First-principles data

Q: What does r2SCAN+rVV10 give for a film of face-centered cubic Al (100) on cubic RhSi (100), coincidence cell 4?
A: The work of separation per unit area is 2.54 J m⁻², the shortest nearest-neighbor distance across the interface is 2.38 angstrom and the work function difference (Al minus RhSi) is -0.0792 eV.

Q: What does r2SCAN+rVV10 with HSE06 band edges give for Cmcm SrSn(010) on F-43m InSb(110) (remark: this method failed a lab check: a barrier's change between two metals on one substrate)?
A: The electron barrier height is -0.0639 eV and the hole barrier height is 0.153 eV.

Task: estimate the r2SCAN+rVV10 result for the Ag (111)/B-type pentoxide-structured Ta2O5 (100) interface (remark: this method failed a lab check: a work of adhesion's change between two substrates).
Answer: interface separation energy 0.630 J m⁻², min(W_sep, 2γ_metal) 0.629 J m⁻² and wetting angle θ 119 degrees

Task: estimate the r2SCAN+rVV10 result for a film of B1 LiF (100) on cubic InP (110).
Answer: work of separation per unit area 0.224 J m⁻², shortest nearest-neighbor distance across the interface 2.32 angstrom and interface dipole potential step ΔV -1.32 eV